| Crystal | System | Theory | Remark | Sr 3d core-level binding energy shift relative to substitutional Sr on the Zr site in charge state -2 [eV] | Initial-state contribution to the Sr 3d core-level shift relative to substitutional Sr on the Zr site in charge state -2 [eV] | Final-state screening term in ΔEB(Sr 3d) relative to Sr_Zr(q = -2) [eV] |
|---|---|---|---|---|---|---|
| monoclinic zirconium dioxide | complex of a carbon substitutional on oxygen and a strontium substitutional on zirconium, charge 0, on the O site with 3 Zr at 2.05 to 2.16 Å, atom: Sr with 6 O at 2.29 to 2.56 Å and 1 C at 2.76 Å, part of the defect | r2SCAN ΔSCF | such values missed their lab check, which had only other elements | 1.10 | 1.11 | -0.01 |